Computed values

- N on O's site in amorphous InGaZnO4 of low density (5.53 g/cm³), at an O site originally bonded to Zn at 1.96 Å, In at 2.05 Å, In at 2.07 Å: DFT-r2SCAN (remark: a learned potential made the glass; not checked against measurements, and a related check on crystals missed; a single hole may be bound too weakly; one site in one model; includes a lasting rearrangement of the glass; the holes would rather be in the valence band) (+1/0) thermodynamic transition level below the conduction band edge 1.35 eV, (+1/0) thermodynamic transition level above the valence band edge -0.11 eV